Computed values

Compound	Space group	Case	Theory	Remark	CBM depth below vacuum [eV]	experiment
Al2 Ge2 S5	P-3m1	atomically thin sheet, layer count 1	LDA	-	5.49	-
ordered Sb2S1.5Te1.5	Cm	atomically thin sheet, layer count 1	PBE+D3(BJ)	doubtful	4.89	-
Na2Se (disodium selenide)	-	(110)-cut slab, approx. thickness 10 Å, Li instead of the outermost Na	PBEsol	-	3.04	-
aragonite-type lanthanum orthoborate	-	(010) surface, 5.1-Å-thick slab	PBEsol	-	2.66	-
As6 Ga1 In5	Cm	(010) surface, 6.5-Å-thick slab	LDA	-	4.50	-
Mg2SnO4	Pbam	(100) surface, 7.8 Å film	PBE	-	4.81	-
O2 Pb1 Sn1	R3m	(11-20) surface, 5.7-Å-thick slab	PBEsol	-	3.36	-
α-stannous sulfide	Pnma	atomically thin sheet, 3-layer	LDA	-	3.76	SnS (Pnma): electron affinity 3.65 eV (single crystal, 300 K, XPS and IPES)
AuI (aurous iodide)	P42/ncm	atomically thin sheet, 3-layer	r2SCAN+rVV10	-	3.42	-
S1 Se1 W1	P-3m1	atomically thin sheet, 4-layer	RPBE	-	4.23	-
Ga2TeSe	P-3m1	sheet, 2 layers	HSE06@PBE	-	3.64	-
ordered Sn0.25Si0.75	P3m1	(11-20) surface, H-capped slab of thickness 4.1 Å	LDA	-	3.01	-
C1 N1 Y1	C2/m	(010) surface, 3.7-Å-thick slab	r2SCAN	-	4.09	-
ordered Sc0.25Al0.75N	Cm	(010) surface, 6.4-Å-thick slab	PBEsol	-	2.53	-
chalcopyrite zinc silicon diarsenide	-	(110) surface, 7.9-Å-thick slab	RPBE	-	4.40	-
In3PAs2	I-4m2	(100) surface, 8.5 Å film	HSE06	-	3.76	-
Hg2SSe	P3m1	(11-20) surface, 6.4 Å film	PBE	-	4.37	-
ordered In0.5Al0.5Sb	P3m1	(11-20) surface, 4.5-Å-thick slab	PBEsol	-	3.79	-
beta-pentalithium aluminate	-	(010) surface, 9.6-Å-thick slab	TPSS	-	1.40	-
Ge2 O8 Si1 Zr1	Cmmm	(010) surface, 9.6-Å-thick slab	PBEsol	-	5.23	-
1T-SnSSe	-	atomically thin sheet, 4-layer	r2SCAN+rVV10	doubtful	5.94	-
MgO	Fm-3m	(110) surface, 9.0 Å film	LDA	-	3.00	MgO (rocksalt, Fm-3m): electron affinity 0.85 eV (300 K)
Al1 N3 Sc2	C2/m	(100) surface, 13.8-Å-thick slab	r2SCAN	-	3.24	-
orthorhombic dicalcium germanide	-	(010) surface, 9.6-Å-thick slab	LDA	-	2.08	-